formula & space group & functional & result \\
\hline
RuTa2(P2O7)3 & P21/c & r2SCAN shifted to the HSE06 gap & refractive index at 589 nm (perpendicular to the ab plane) 0.04; refractive index at 589 nm (along b) 1.35; refractive index at 589 nm (along a) 1.45 \\
ε-Tm2S3 & - & r2SCAN shifted to the HSE06 gap & refractive index at 589 nm (across c) 2.47; refractive index at 589 nm (along c) 2.44 \\
tetragonal SrMgZn2O4 & I-42m & r2SCAN shifted to the HSE06 gap & refractive index at 589 nm (across c) 1.98; refractive index at 589 nm (along c) 1.90 \\
orthorhombic Ca2AlF7 & Pnma & r2SCAN shifted to the HSE06 gap & refractive index at 589 nm (along a) 1.42; refractive index at 589 nm (along b) 1.42; refractive index at 589 nm (along c) 1.43 \\
trigonal CsSnAsBr6 & P312 & r2SCAN+rVV10 shifted to the HSE06 gap & refractive index at 589 nm (across c) 2.22; refractive index at 589 nm (along c) 2.16 \\
orthorhombic SbO(PO4) & Fddd & r2SCAN shifted to the HSE06 gap & refractive index at 589 nm (along a) 1.75; refractive index at 589 nm (along b) 1.76; refractive index at 589 nm (along c) 1.76 \\
orthorhombic C6H2Br2N2O & P212121 & r2SCAN+rVV10 shifted to the HSE06 gap & refractive index at 589 nm (along a) 1.86; refractive index at 589 nm (along b) 2.06; refractive index at 589 nm (along c) 2.37 \\
monoclinic Rb2NaUTe4 & P2/m & r2SCAN+rVV10 shifted to the HSE06 gap & refractive index at 589 nm (along b) 2.22; refractive index at 589 nm (at 42° from a) 2.40; refractive index at 589 nm (at 25° from c) 2.81 \\
BaCuMgF7 & P21/c & r2SCAN shifted to the HSE06 gap & refractive index at 589 nm (at 21° from a) 1.62; refractive index at 589 nm (along b) 1.64; refractive index at 589 nm (at 24° from c) 1.65 \\
orthorhombic Ba3GeTe4 & Pmn21 & r2SCAN+rVV10 shifted to the HSE06 gap & refractive index at 589 nm (along a) 3.04; refractive index at 589 nm (along b) 2.81; refractive index at 589 nm (along c) 2.81 \\
K2FeF5·H2O & C2/c & r2SCAN+U shifted to the HSE06 gap & refractive index at 589 nm (at 41° from a) 1.45; refractive index at 589 nm (along b) 1.45; refractive index at 589 nm (at 33° from c) 1.48 \\
CoZr2S4 & Cm & r2SCAN shifted to the HSE06 gap & refractive index at 589 nm (at 58° from c) 3.71; refractive index at 589 nm (at 17° from b) 3.86; refractive index at 589 nm (at 28° from a) 4.20 \\
C2H6N2O2 & P21/c & r2SCAN+rVV10 shifted to the HSE06 gap & refractive index at 589 nm (along b) 1.48; refractive index at 589 nm (at 19° from a) 1.64; refractive index at 589 nm (at 17° from c) 1.68 \\
double perovskite Ca2FeIrO6 & - & r2SCAN+U shifted to the HSE06 gap & refractive index at 589 nm (at 21° from c) 1.45; refractive index at 589 nm (at 19° from a) 1.58; refractive index at 589 nm (at 15° from b) 2.26 \\
monoclinic Tl2NdSmS4 & P2/m & r2SCAN+rVV10 shifted to the HSE06 gap & refractive index at 589 nm (along b) 2.75; refractive index at 589 nm (along a) 2.75; refractive index at 589 nm (perpendicular to the ab plane) 2.80 \\
triclinic BaCeAg2Cl8 & P-1 & r2SCAN+rVV10 shifted to the HSE06 gap & refractive index at 589 nm (at 22° from c) 1.94; refractive index at 589 nm (at 22° from b) 1.91; refractive index at 589 nm (at 39° from a) 2.18 \\
orthorhombic MgMoPoO6 & P21212 & r2SCAN+rVV10 shifted to the HSE06 gap & refractive index at 589 nm (along a) 2.23; refractive index at 589 nm (along b) 2.30; refractive index at 589 nm (along c) 2.13 \\
orthorhombic CsFe2Se3 & Cmcm & r2SCAN+rVV10 shifted to the HSE06 gap & refractive index at 589 nm (along a) 3.16; refractive index at 589 nm (along b) 2.63; refractive index at 589 nm (along c) 3.26 \\
orthorhombic Ca2US4 & Pbam & r2SCAN shifted to the HSE06 gap & refractive index at 589 nm (along a) 2.30; refractive index at 589 nm (along b) 2.31; refractive index at 589 nm (along c) 2.44 \\
C20H24Br2N8O6S2 & P-1 & r2SCAN+rVV10 shifted to the HSE06 gap & refractive index at 589 nm (at 27° from b) 1.59; refractive index at 589 nm (at 36° from a) 1.77; refractive index at 589 nm (at 28° from c) 2.10 \\
monoclinic C12H8N6 & P21/c & r2SCAN+rVV10 shifted to the HSE06 gap & refractive index at 589 nm (at 44° from c) 1.69; refractive index at 589 nm (along b) 1.93; refractive index at 589 nm (at 46° from a) 2.29 \\
monoclinic SnIrTe & P21 & r2SCAN shifted to the HSE06 gap & refractive index at 589 nm (at 24° from a) 4.56; refractive index at 589 nm (along b) 4.78; refractive index at 589 nm (at 49° from c) 4.79 \\
monoclinic Na2BiSbS4 & P2/m & r2SCAN shifted to the HSE06 gap + SOC & refractive index at 589 nm (perpendicular to the ab plane) 3.23; refractive index at 589 nm (along b) 4.00; refractive index at 589 nm (along a) 4.05 \\
orthorhombic Ba2ZnBi2 & Ibam & r2SCAN+rVV10 shifted to the HSE06 gap & refractive index at 589 nm (along a) 4.29; refractive index at 589 nm (along b) 4.13; refractive index at 589 nm (along c) 3.70 \\